Formula	Space group	Method	Result
monoclinic PtSeO$_3$	C2/m, No. 12	r2SCAN+rVV10	static dielectric constant 7
cadmium dolomite (MgCd(CO$_3$)$_2$)	-	HSE06, on the structure from r2SCAN	optical dielectric constant ε$_∞$ calculated with HSE06 2.84
orthorhombic LiBa$_2$Au	Amm2, No. 38	r²SCAN	theoretical band gap 0.0 eV
tetragonal Na$_4$AlGe	P4/nmm, No. 129	GGA-PBEsol	volume per atom 29 Å³ per atom
hexagonal BaHgO$_2$	P6$_3$/mmc, No. 194	HSE	E$_f$ -1.6 eV/atom
monoclinic phosphorus oxynitride (PON)	Cc, No. 9	PBEsol, static, by perturbation theory	static Kurtz–Perry coefficient d$_{KP}$ 2.91 pm/V; maximum co-polarised NLO coefficient d in the static limit 5.01 pm/V
trigonal LiCuMgTe$_2$	P3m1, No. 156	r2SCAN+rVV10	volume per atom 22 Å³ per atom
hexagonal Th$_3$Si$_5$H	P$\bar{6}$2m, No. 189	phonons alone in r2SCAN, at 300 K	mean free path of conduction electrons at 300 K with the r2SCAN meta-GGA 3.1 nm
rhombohedral SrAg$_4$As$_2$	R$\bar{3}$m, No. 166	r²SCAN	E$_f$ -0.4 eV/atom
cubic NiGeS	P2$_1$3, No. 198	r²SCAN	density 6.11 g/cm3; energy above the lowest-energy combination of other phases 11 meV per atom; cohesive energy 4.22 eV/atom
orthorhombic cadmium iodate (Cd(IO$_3$)$_2$)	Pca2$_1$, No. 29	r²SCAN	static dielectric constant 11
CaNiH3	Pm-3m	PBEsol, harmonic	lowest non-acoustic phonon frequency at Γ using the PBEsol functional (negative values denote imaginary modes) 199 1/cm; highest zone-centre vibrational frequency in PBEsol neglecting LO–TO splitting 1199 1/cm; PBEsol frequency of the softest cell-doubling mode (negative values denote imaginary modes) 136 1/cm; most negative imaginary-mode wavenumber calculated with the PBEsol functional (0 if none) 0 1/cm; maximum lattice vibrational frequency at the PBEsol level 1306 1/cm; average phonon frequency (PBEsol) 647 1/cm